formula, space group, theory, theoretical band gap [eV]
Be1 Na1 P1, P-6m2, ωB97X, 5.78
ordered LaBr₂I₀.₅Cl₀.₅, Amm2, M05, 4.35